1. Pt3TiNi2Al9 [R3]: DFT-r2SCAN E_f -0.7 eV atom⁻¹
2. rhombohedral AuPt3 [R-3m], neutral Au vacancy, Pt-rich limit, 36-atom supercell: DFT-HSE06 (remark: doubtful: it includes the strain energy of another functional's geometry) formation energy 0.7 eV
3. tetragonal In3AgAs2S2 [P-4m2], neutral S vacancy, 32-atom supercell, referenced to the pure elements: PET-OMat-S (machine-learned potential) formation energy 2.1 eV
4. trigonal ZrLaSbO6 [P312], N atom occupying an O lattice site, 16.7% N-doped: PBEsol+SOC total magnetization of the cell 1 μ_B, largest on-site spin moment 0.544 μ_B, maximum on-site orbital magnetic moment (absolute value) 0.000 μ_B
5. Ti2La3N6, (101) film, ~8 Å thick, indexed on the ordered crystal's axes: DFT-HSE06 (remark: doubtful: this k-mesh is coarse for a metal) work function φ 4.2 eV
6. cubic V2Ti [Fd-3m]: WC density of states within about 0.4 eV of the Fermi energy 2.261 states/eV per atom
7. Cs2GeSe3 [C2/m], I substituting for Se (site 1 of 3), 1 in 18: DD-RSH-CAM (remark: doubtful) calculated widest DOS gap near the Fermi level E_F 1.696 eV
8. tetragonal Zr5C2N3 [I4/mmm], neutral C vacancy, 50-atom supercell, referenced to the pure elements: DFT-PBEsol formation energy 1.2 eV